Simulation summary

Formula, Space group, Theory, Result
LiZnGaF6, P42nm, HSE06, theoretical direct gap Eg^dir 7.70 eV; theoretical band gap with SOC 7.47 eV
LiCd2InSe4, Cm, HSE06, theoretical direct gap Eg^dir 1.70 eV; theoretical band gap with SOC 1.61 eV
C13H17N3O (aminophenazone), Cc, HSE06, theoretical direct gap Eg^dir 5.79 eV; theoretical band gap with SOC 5.77 eV
LiAgTe, F-43m, HSE06, theoretical direct gap Eg^dir 1.62 eV; theoretical band gap with SOC 1.38 eV; theoretical minimum direct band gap with spin-orbit coupling 1.38 eV